According to r²SCAN+rVV10, O-deficient, Lu-doped monoclinic HfO2 (P21/c), 6.25% of cation sites holding Lu and 1.56% of O sites empty for charge neutrality (in-plane cell vectors of the polar phase's (111) plane scaled by 0% biaxial strain, own orientation of lowest energy, one special quasi-random Hf30Lu2O63 cell) (remark: the monoclinic phase is strongly distorted) has an average volume per cation of 35.05 Å³ and a σ∥ (mean in-plane stress, tensile positive) of 3.1 GPa.
At the r²SCAN+rVV10 level, wurtzite ZnO with Cd on 8.33% of the cation sites ((0001) film at +2% biaxial strain, one quasi-random Zn44Cd4O48 cell, lowest unconstrained path found for polarization reversal in 48 formula units) shows a transition-state cell volume normalised by the number of cation sites of 24.57 Å³, a (c/a)_TS of 1.548 and a calculated Eg (at the transition state) of 1.06 eV.
According to r²SCAN+rVV10, ZnO in the layered hexagonal phase constrained to stay flat, with Se replacing 2.08% of the anions (variable-cell relaxation to zero stress, Zn48O47Se supercell) has an average volume per cation of 22.82 Å³ and a c/a ratio of 1.312.
According to r²SCAN+rVV10, the polar Pca2₁ phase of Hf0.5Zr0.5O2 with 3.12 cat.% Ba and 6.25 cat.% Ta (0 GPa, one Zr15Hf14Ta2BaO64 quasirandom supercell, spatially uniform +P to −P switching, tetragonal pathway) has a transition-state cell volume normalised by the number of cation sites of 34.01 Å³ and a calculated Eg (at the transition state) of 4.27 eV.
At the r²SCAN+rVV10 level, yttrium-doped ZrO2, antipolar orthorhombic phase (Pbca), 12.5% of cation sites doped, 3.12% of oxygen sites vacant as compensation (in-plane cell vectors of the polar phase's (001) plane scaled by 0% biaxial strain, own orientation of lowest energy, one special quasi-random Zr28Y4O62 cell) shows an average volume per cation of 34.32 Å³ and a σ∥ (mean in-plane stress, tensile positive) of -1.2 GPa.
According to r²SCAN+rVV10, Pbcn-HfO2 containing 3.12 at.% Y (cation basis) and 1.56 at.% H (anion basis) (stress-free, Hf31YO63H SQS supercell, one configuration) has an average volume per cation of 36.48 Å³.
At the r²SCAN+rVV10 level, polar orthorhombic (Pca21) HfO2 with Ti on 12.5% of the cation sites ((001) film at 0% biaxial strain, one quasi-random Hf28Ti4O64 cell, lowest unconstrained path found for polarization reversal in 32 formula units) shows a transition-state cell volume normalised by the number of cation sites of 32.60 Å³ and a calculated Eg (at the transition state) of 3.34 eV.
At the r²SCAN+rVV10 level, layered hexagonal ZnO doped with 4.17 cat% Mn, held flat (stress-free, Zn46Mn2O48 SQS supercell, one configuration) shows an average volume per cation of 22.51 Å³, a c/a ratio of 1.301 and an overall spin moment of the cell obtained from a parallel-spin initial guess of 10 Bohr magnetons.
At the r²SCAN+rVV10 level, layered hexagonal (held flat) AlN with Mg on 12.5% of the cation sites and Zr on 12.5% of the cation sites, with the dopants confined to every second basal plane (variable-cell relaxation to zero stress, Al36Mg6Zr6N48 supercell) shows an average volume per cation of 21.23 Å³ and a c/a ratio of 1.261.
At the r²SCAN+rVV10 level, GaN (wurtzite), Fe content 16.7% of cation sites (stress-free, Ga40Fe8N48 SQS supercell, one configuration) (remark: an electronic state is unsure) shows an average volume per cation of 22.78 Å³, a c/a ratio of 1.626, an average internal structural parameter u of 0.3770 and an overall spin moment of the cell obtained from a parallel-spin initial guess of 40 Bohr magnetons.
According to r²SCAN+rVV10, HfO2 + 6.25 at.% Sc + 6.25 at.% P (cation basis), orthorhombic Pbca, antipolar (stress-free, Hf28Sc2P2O64 SQS supercell, one configuration) has an average volume per cation of 32.96 Å³.
At the r²SCAN+rVV10 level, t-Hf0.5Zr0.5O2 (space group P42/nmc) with 3.12% Sr on cation sites, 1.56% compensating V_O and 1.56% uncompensated V_O, each per O site (stress-free, Zr16Hf15SrO62 SQS supercell, one configuration) (remark: the tetragonal cell is distorted, and is tetragonal only on average) shows an average volume per cation of 33.49 Å³.
According to r²SCAN+rVV10, polar o-HfO2 with 6.25% of the cations replaced by Gd and 1.56% of the O sites left vacant as compensation (in-plane cell vectors of the polar phase's (111) plane scaled by +1% biaxial strain, own orientation of lowest energy, one special quasi-random Hf30Gd2O63 cell) has an average volume per cation of 33.95 Å³ and a σ∥ (mean in-plane stress, tensile positive) of 3.7 GPa.
According to r²SCAN+rVV10, polar o-Hf0.5Zr0.5O2 with 3.12% of the cations replaced by Zn and 1.56% of the O sites left vacant as compensation (+2% biaxially strained (001) film, disorder represented by a single Zr16Hf15ZnO63 SQS, concerted polarization flip, polar and spacer layers exchanging roles) has a transition-state cell volume normalised by the number of cation sites of 34.62 Å³ and a calculated Eg (at the transition state) of 3.93 eV.
At the r²SCAN+rVV10 level, antipolar Pbca HfO2 co-doped with 6.25% La on the cation sublattice and 3.12% H on the anion sublattice (stress-free, Hf30La2O62H2 SQS supercell, one configuration) shows an average volume per cation of 33.48 Å³.
According to r²SCAN+rVV10, the polar Pca2₁ phase of ZrO2 with 3.12 cat.% Sr and 3.12 cat.% W (zero stress, single Zr30SrWO64 SQS, lowest-energy unconstrained switching path found, 32 f.u. reversed) has a transition-state cell volume normalised by the number of cation sites of 34.45 Å³ and a calculated Eg (at the transition state) of 3.33 eV.
According to r²SCAN+rVV10, wurtzite ZnS with Cd on 33.3% of the cation sites (stress-free, one quasi-random Zn32Cd16S48 cell, uniform polarization reversal through the layered hexagonal structure) has a transition-state cell volume normalised by the number of cation sites of 41.86 Å³, a (c/a)_TS of 1.421 and a calculated Eg (at the transition state) of 1.85 eV.
According to r²SCAN+rVV10, Hf0.5Zr0.5O2 (polar orthorhombic, No. 29) doped with Sc on 3.12% of cation sites and H on 1.56% of anion sites (stress-free, Zr16Hf15ScO63H SQS supercell, one configuration) has an average volume per cation of 33.47 Å³ and a mean anion polar displacement (fluorite reference) of 0.285 Å.
According to r²SCAN+rVV10, wurtzite AlN co-doped with Zn (25% of cation sites) and Sn (25% of cation sites) (0 GPa, one Al24Zn12Sn12N48 quasirandom supercell, spatially uniform +P to −P switching through P6_3/mmc) has a transition-state cell volume normalised by the number of cation sites of 22.75 Å³, a (c/a)_TS of 1.323 and a calculated Eg (at the transition state) of 0.62 eV.
According to r²SCAN+rVV10, cubic rocksalt (B1) Zn0.67Mg0.33O doped with tin on 4.17% of the cation sites, charge-balanced by vacancies on 4.17% of the cation sites (stress-free, Zn28Mg16Sn2O48 SQS supercell, one configuration) has an average volume per cation of 19.18 Å³.
At the r²SCAN+rVV10 level, the polar Pca2₁ phase of Hf0.5Zr0.5O2 with 6.25 cat.% Al and 3.12 cat.% W (0 GPa, one Zr15Hf14Al2WO64 quasirandom supercell, spatially uniform +P to −P switching, tetragonal pathway) (remark: the tetragonal structure is distorted) shows a transition-state cell volume normalised by the number of cation sites of 33.50 Å³ and a calculated Eg (at the transition state) of 3.13 eV.
At the r²SCAN+rVV10 level, La-doped wurtzite ZnO with La on 4.17% of cation sites and charge-compensating vacancies on 2.08% of cation sites (zero stress, single Zn45La2O48 SQS, lowest-energy unconstrained switching path found, 48 f.u. reversed) shows a transition-state cell volume normalised by the number of cation sites of 24.24 Å³, a (c/a)_TS of 1.617 and a calculated Eg (at the transition state) of 1.43 eV.
According to r²SCAN+rVV10, wurtzite GaN co-doped with Zn (16.7% of cation sites) and Ti (16.7% of cation sites) (ε = +2% (biaxial), (0001) film, Ga32Zn8Ti8N48 SQS supercell, collective wurtzite-to-wurtzite inversion via the layered-hexagonal geometry) has a transition-state cell volume normalised by the number of cation sites of 22.05 Å³, a (c/a)_TS of 1.452 and a calculated Eg (at the transition state) of 1.20 eV.
According to r²SCAN+rVV10, wurtzite ZnS with Cd on 16.7% of the cation sites (stress-free, one quasi-random Zn40Cd8S48 cell, uniform polarization reversal through the layered hexagonal structure) has a transition-state cell volume normalised by the number of cation sites of 40.47 Å³, a (c/a)_TS of 1.453 and a calculated Eg (at the transition state) of 1.86 eV.